{"compound": "Cs1 Ni1 Te3 U1", "space_group": "Cmcm, no. 63", "method": "r2SCAN+rVV10", "average QTAIM charge of Cs [e]": 0.77, "average QTAIM charge of Ni [e]": 0.13, "average QTAIM charge of U [e]": 1.70, "average QTAIM charge of Te [e]": -0.87}
{"compound": "Ca1 Ru1 Si1", "space_group": "P4/nmm, no. 129", "method": "r²SCAN", "resistivity × MFP, worst axis [×10⁻¹⁶ Ω m²]": 72.5}
{"compound": "Ba3 Si2 Zn3", "space_group": "Cmcm, no. 63", "method": "r²SCAN", "average Bader volume of Ba [Å³]": 30.2, "average Bader volume of Zn [Å³]": 26.1, "average Bader volume of Si [Å³]": 31.0}
{"compound": "La3Ir2PdSn3", "space_group": "P-62m", "method": "r²SCAN", "resistivity × MFP, worst axis [×10⁻¹⁶ Ω m²]": 40.5}
{"compound": "bismuth copper oxytelluride", "space_group": "P4/nmm, no. 129", "method": "HSE06", "theoretical minimum direct band gap [eV]": 0.74, "theoretical band gap in the presence of spin-orbit coupling [eV]": 0.20, "theoretical Eg^dir (with SOC) [eV]": 0.28, "experiment": "optical gap = 0.4 eV (optical absorption)"}
{"compound": "Ca2 O6 Ta1 W1", "space_group": "P2₁/c, no. 14", "method": "r2SCAN+U", "average tungsten spin moment with its induced spin polarisation included [μ_B]": 3}
{"compound": "La1 Pt1 Sn3", "space_group": "P2₁/m, no. 11", "method": "r²SCAN", "abs. cross section per particle volume (small sphere in water, 400–700 nm) [μm²/μm³]": 12, "abs. cross section per particle volume (small sphere in water, 700–1350 nm) [μm²/μm³]": 3.8}
{"compound": "Cl1 La1 Nb2 O6", "space_group": "Pnma, no. 62", "method": "r²SCAN", "effective mass of electrons along the crystallographic b axis [m₀]": 0.53, "effective electron mass in the a direction [m₀]": 1.4, "electron effective mass along the c axis [m₀]": 1.9}
{"compound": "Tl3BiSc2S6", "space_group": "C2/m", "method": "r²SCAN", "energy above the convex hull [meV atom⁻¹]": 6, "atomization energy per atom [eV/atom]": 4.08, "density [g/cm³]": 6.20, "formation energy E_f calculated with spin–orbit coupling (SOC) [eV/atom]": -1.153}
{"compound": "Mn1 O8 Sn1 Sr4", "space_group": "P4/mmm, no. 123", "method": "HSE06", "largest magnitude of the magnetisation integrated over one Mn-centred atomic sphere [μ_B]": 2.64}
{"compound": "Al2 Ba1 Cu3", "space_group": "Cmcm, no. 63", "method": "r²SCAN", "shear modulus of elasticity [GPa]": 35.0, "modulus of elasticity [GPa]": 89.9, "Poisson's ratio σ": 0.28, "density [g/cm³]": 5.64, "bulk modulus (K) [GPa]": 68.6, "universal anisotropy factor AU": 0.38}
{"compound": "Ba1 Bi2 Cu2", "space_group": "P4/nmm, no. 129", "method": "r2SCAN+rVV10", "R(450 nm) [%]": 51, "R(550 nm) [%]": 47, "R(633 nm) [%]": 44, "R(650 nm) [%]": 42}
{"compound": "Mo2 Sb3", "space_group": "C2/m, no. 12", "method": "r²SCAN", "bulk elastic modulus [GPa]": 111}
{"compound": "B4 Rh4 Tb1", "space_group": "P4₂/nmc, no. 137", "method": "r²SCAN", "formation energy from the elements [eV/atom]": -0.65}
{"compound": "Cu2 Mg1 Sr2", "space_group": "P4/mbm, no. 127", "method": "r²SCAN", "CIELAB lightness L*": 86, "CIE 1976 a* coordinate": 0.00, "b* value": 15, "metric chroma C*ab": 15}
{"compound": "Br2 Cs2 I4 Pu1", "space_group": "C2/m, no. 12", "method": "r2SCAN+U", "average QTAIM charge of Cs [e]": 0.86, "average QTAIM charge of Pu [e]": 1.95, "average QTAIM charge of I [e]": -0.59, "average QTAIM charge of Br [e]": -0.64}
{"compound": "cesium hexachloropalladate(IV)", "space_group": "Fm-3m, no. 225", "method": "r2SCAN+rVV10", "formation energy from the elements [eV/atom]": -1.53}
{"compound": "Cd1 Li4 Pt2 Zn1", "space_group": "P-4m2, no. 115", "method": "r²SCAN", "resistivity × MFP, worst axis [×10⁻¹⁶ Ω m²]": 13.3}
{"compound": "C₁₈H₁₀O₃S₃", "space_group": "P-1, no. 2", "method": "r2SCAN+rVV10", "effective mass of electrons [m₀]": 4.90}
{"compound": "I2 Rb1", "space_group": "I4/mmm, no. 139", "method": "r2SCAN+rVV10", "ab-plane effective electron mass [m₀]": 3.8, "electron effective mass along the c axis [m₀]": 0.32}
{"compound": "B18 Ca2 Sr1", "space_group": "P4/mmm, no. 123", "method": "r²SCAN", "remark": "metallic, and in good metals electrons carry most of the heat", "ratio of bulk to shear moduli (K/G)": 1.54, "longitudinal sound velocity vL [km/s]": 10.2, "transverse sound velocity [km/s]": 5.99, "Debye velocity [km/s]": 6.64, "TD [K]": 910, "minimal lattice thermal conductivity (k_min) [W/(m·K)]": 2.6}
{"compound": "Au6 Mg2 Pd1", "space_group": "C2/m, no. 12", "method": "r²SCAN", "average QTAIM charge of Mg [e]": 1.64, "average QTAIM charge of Pd [e]": -0.40, "average QTAIM charge of Au [e]": -0.48}
{"compound": "Ge1 La2 Si3 Zn4", "space_group": "P-4m2, no. 115", "method": "r²SCAN", "bulk elastic modulus [GPa]": 84}
{"compound": "LaNi2Zn4", "space_group": "P42/mnm", "method": "r²SCAN", "interband contribution to ε2 at 0.5 eV": 64, "interband contribution to ε2 at 0.75 eV": 44, "interband contribution to ε2 at 1 eV": 36, "interband contribution to ε2 at 1.25 eV": 27, "interband contribution to ε2 at 1.5 eV": 27, "interband contribution to ε2 at 2 eV": 21}